Simulation summary

crystal & system & theory & result \\
\hline
third TS in the Si-N bond-breaking reaction between HF2⁻(aq) and the SiCN model cluster Si(CH3)2(NH2)-NHSiH3 & 3 further explicit waters, etchant at 1 mol/L, associative path; at this point: Si-N breaks and H transfer & ωB97M-V/SMD//B3LYP-D4 & Si-N Wiberg bond order (bond to the leaving group) 0.31; intrinsic atomic orbital charge on the central Si 1.66 e; intrinsic atomic orbital charge on the leaving N -0.98 e \\
third intermediate in the aqueous cleavage of the Si-N bond of SiF3-N(SiH3)2 (a cluster model of silicon nitride) by water (helped by H3PO4) & 3 further explicit waters, etchant at 1 mol/L, associative path; at this point: adduct & ωB97M-V/SMD//B3LYP-D4 & Si-N Wiberg bond order (bond to the leaving group) 0.45; intrinsic atomic orbital charge on the central Si 2.00 e; intrinsic atomic orbital charge on the leaving N -1.11 e; Si-O Wiberg bond order (new bond) 0.70 \\
second transition state in the aqueous cleavage of the Si-N bond of Si(OSiH3)3-NHSiH3 (a cluster model of silicon oxynitride) by HF2⁻ & 3 further explicit waters, etchant at 1 mol/L, associative path; at this point: H transfer & ωB97M-V/SMD//B3LYP-D4 & Si-N Wiberg bond order (bond to the leaving group) 0.61; intrinsic atomic orbital charge on the central Si 1.86 e; intrinsic atomic orbital charge on the leaving N -1.05 e \\
the second transition state in the aqueous cleavage of the Si-N bond of Si(OH)3-NH2 (a cluster model of silicon nitride) by acid hydrolysis with H3O⁺ & 1 further explicit water, etchant at 1 mol/L, associative path; at this point: Si-N breaks and H transfer & ωB97M-V/SMD//B3LYP-D4 & Si-N Wiberg bond order (bond to the leaving group) 0.06; intrinsic atomic orbital charge on the central Si 1.96 e; intrinsic atomic orbital charge on the leaving N -0.87 e \\
third transition state in the aqueous cleavage of the Si-N bond of Si(NH2)2F-NHSiH3 (a cluster model of silicon nitride) by F⁻ & 3 further explicit waters, etchant at 1 mol/L, associative path; at this point: Si-F forms & ωB97M-V/SMD//B3LYP-D4 & Si-N Wiberg bond order (bond to the leaving group) 0.68; intrinsic atomic orbital charge on the central Si 1.80 e; intrinsic atomic orbital charge on the leaving N -1.20 e; Si-F Wiberg bond order (forming bond) 0.19 \\
third intermediate in the aqueous cleavage of the Si-N bond of Si(SiH3)(NH2)2-NHSiH3 (a cluster model of silicon-rich nitride) by HF & 3 further explicit waters, etchant at 1 mol/L, associative path; at this point: adduct & ωB97M-V/SMD//B3LYP-D4 & Si-N Wiberg bond order (bond to the leaving group) 0.62; intrinsic atomic orbital charge on the central Si 1.47 e; intrinsic atomic orbital charge on the leaving N -1.16 e \\
the third transition state in the aqueous cleavage of the Si-N bond of Si(NHSiH3)2F-NHSiH3 (a cluster model of silicon nitride) by water (helped by H3PO4) & 3 further explicit waters, etchant at 1 mol/L, associative path; at this point: H transfer & ωB97M-V/SMD//B3LYP-D4 & Si-N Wiberg bond order (bond to the leaving group) 0.65; intrinsic atomic orbital charge on the central Si 1.80 e; intrinsic atomic orbital charge on the leaving N -1.06 e \\
the third intermediate in the aqueous cleavage of the Si-N bond of Si(NH2)2(OH)-NHSiH3 (a cluster model of silicon nitride) by HCl & 3 further explicit waters, etchant at 1 mol/L, its parts already together, associative path; at this point: adduct & ωB97M-V/SMD//B3LYP-D4 & Si-N Wiberg bond order (bond to the leaving group) 0.41; intrinsic atomic orbital charge on the central Si 1.67 e; intrinsic atomic orbital charge on the leaving N -0.92 e; Si-Cl Wiberg bond order (new bond) 0.44 \\